{"compound": "Cu3GeSi2O9", "space_group": "P-1", "method": "r2SCAN+U", "shear modulus [GPa]": 31, "Young's modulus [GPa]": 84}
{"compound": "MgMo2O7", "space_group": "C2", "method": "r2SCAN", "shear modulus [GPa]": 26, "Young's modulus [GPa]": 66}
{"compound": "MgSc2GaZrN5", "space_group": "P3m1", "method": "r2SCAN", "shear modulus [GPa]": 108, "Young's modulus [GPa]": 273}
{"compound": "ZrOsTe", "space_group": "F-43m", "method": "r2SCAN", "shear modulus [GPa]": 73, "Young's modulus [GPa]": 191}